DFT results

TASK run on •N≡Al2Ga dangling bond with an added F, near the interface of SiO2 on polar-face Al0.25Ga0.75N, 1.0 Å inside Al0.25Ga0.75N from interface 2, SiO2/Al0.25Ga0.75N on the (000-1) N face (remark: one site in one model; shallow levels aren't counted; a lower structure may be missing; the passivant doesn't stay bonded at the defect; the defect moves or rebonds away from this site) finished: stable charge state at the VBM of Al0.25Ga0.75N = 0.00 e, charge state with the lowest formation energy for EF at the CBM of Al0.25Ga0.75N = -2 e